compound, symmetry, case, theory, remark, result
bixbyite diindium trioxide, "Ia-3, #206", "(N_O + Zr_In) complex, charge 0, C1 symmetry, local vibrational mode: the only one", r2SCAN, "its lab check passed, but had no case like this", ω_harm 708 cm-1; harmonic vibrational frequency with the defect's ¹⁴N replaced by ¹⁵N 691 cm-1
clean Cu(100) surface, -, "band of the symmetric Cu-N stretch of N bonded to two C and two Cu (mixed with the motion of the slab's own bonds; one mode per cell) at the reacting site after the step SiMe3(NMe2) → SiMe3* + NMe2*, simulation cell of 1.0 nm²", r2SCAN+rVV10, such values missed their lab check in r2SCAN+rVV10; the product may have lower forms, harmonic vibrational wavenumber ν̃ 305 cm-1; harmonic wavenumber with deuterium substituted for hydrogen 281 cm-1